DFT results

1. hexagonal close-packed Al (10-10), 4.9 Å slab: DFT (PBE) surface energy 0.7 J/m2; vs measured: Al (Fm-3m): mean surface energy 1.14 J/m² (at 23-32% of melting temperature, possibly oxidized surface, void annealing)
2. WGeSi [C2/m], (100) surface, 8.0 Å film: r2SCAN meta-GGA (remark: doubtful: it includes the strain energy of another functional's geometry) surface energy 2.0 J/m2
3. PbSbO2Br (100) [I4mm, tetragonal], 5.9 Å slab: DFT (PBE) surface energy 0.4 J/m2
4. Mg3SSe2 (11-20) [P3m1, trigonal], 8.3 Å slab: DFT (PBEsol) surface energy 0.5 J/m2
5. W2Re [Fmmm], (001) surface, 6.6 Å film: DFT (PBEsol) surface energy 3.6 J/m2
6. ilmenite SnCdO3 (11-20), 11.0 Å slab: r2SCAN meta-GGA surface energy 1.4 J/m2
7. LaSn2 [Cmmm], (100) surface, 9.1 Å film: SevenNet-0 (machine-learned potential) surface energy 0.6 J/m2
8. Al5PAs4 (100) [I-4m2, tetragonal], 8.0 Å slab: MS2 (remark: doubtful: it includes the strain energy of another functional's geometry) surface energy 0.9 J/m2
9. fluorite-type LuH2 (111), 14.5 Å slab: revPBE (remark: doubtful: it includes the strain energy of another functional's geometry) surface energy 0.7 J/m2
10. TaSiC2 (10-10) [P63mc, hexagonal], 13.9 Å slab: MACE-MPA-0 (machine-learned potential) surface energy 1.4 J/m2
11. Co2NiSi6 [I4/mmm], (100) surface, 7.5 Å film: PW91 (remark: doubtful: it includes the strain energy of another functional's geometry) surface energy 1.5 J/m2
12. Zn4S3Se [P3m1], (11-20) surface, 5.7 Å film: DFT (PBEsol) surface energy 0.5 J/m2